Calculated properties

The point defect Co_{Si} in 4H-SiC (4H polytype, charge -1, spin 2, on the hexagonal site of Si, about Cs symmetry, nucleus: Co with 4 C at 1.98 to 2.00 Å, part of the defect and with the most spin) was studied in hybrid DFT (HSE06) (remark: transition-metal guests' couplings missed their lab check; the ground state is unsure; the orbital term is left out, and may be large), where its ⁵⁹Co principal A value of smallest magnitude equals -9.01 MHz, its principal component of A(⁵⁹Co) with intermediate magnitude equals -131 MHz, its principal value of A(⁵⁹Co) with the largest absolute value equals -132 MHz and its core-polarization contribution to the isotropic hyperfine coupling of ⁵⁹Co equals -166 MHz.